Hf5Rh4Cu(1 1 0) slab (P4/mmm), 6.9 Å film / r2SCAN / DOS within ~0.2 eV of EF 0.580 states/eV per atom
Sn4PtS9Se (Cm), two-dimensional structure, 2 layers / optB86b-vdW (remark: doubtful) / ionization energy 6.61 eV
SrMoO4 (Cmcm), (100) surface, 7.6 Å film / r2SCAN / theoretical energy gap 4.55 eV
A15 V3Ir (Pm-3n), Ir-site Sb, 1 in 8 / HSE06 / DOS within ~0.4 eV of EF 0.544 states/eV per atom
Ag3SF2 (Immm), (010) surface, 4.9 Å film / optB88-vdW (remark: doubtful) / work function Φ 5.60 eV
Cu2SnCl6 (R-3) / vdW-DF-cx / heat of formation -0.89 eV atom⁻¹
Sr6SeTe5 (C2/m) / r²SCAN+SOC / hole conductivity effective mass (directional harmonic mean) 0.363 m_0
ordered Cd0.2Hg0.8Te (I-4) / HSE06 / theoretical E_LUMO − E_HOMO 0.200 eV
MgCd2O3 (Cmc21) / sX-LDA / theoretical Eg^dir 2.112 eV
MnFeCo2 (P4/mmm), Fe-site Ni, 12.5% Ni / r²SCAN+rVV10 / DOS within ~0.4 eV of EF 0.532 states/eV per atom / spin polarization near the Fermi level 2.88 % / total magnetic moment per cell 71.6 Bohr magnetons / largest local spin magnetic moment μ_spin 3.206 Bohr magnetons
MnCo3Fe6Ni6 (I4mm) / r2SCAN / total magnetic moment per atom 1.87 μB per atom
Zr2O (P312), neutral Zr vacancy defect (site 1 of 2), 36-atom cell / r²SCAN+D3(BJ) / DOS within ~0.4 eV of EF 0.430 states/eV per atom
Sr2NiSbO6 (Fm-3m) / r2SCAN / ρ 6.251 g/cc / average nearest-neighbor distance ⟨dNN⟩ 2.105 Å / unit-cell edge length a 7.830 Å / mean nearest-neighbour (NN) distance of strontium for a coordination number of 12 2.768 Å
Nb5AsTe2 (Cm), close pair / r²SCAN-L / DOS within ~0.4 eV of EF 0.746 states/eV per atom
Mg3SSe2(1 0 0) slab (Immm), 9.5 Å film / r²SCAN+D4 / ionization energy 5.04 eV
Mg3Ga (Pmmn), neutral Ga vacancy defect, 32-atom cell / PBEsol / DOS within ~0.4 eV of EF 0.392 states/eV per atom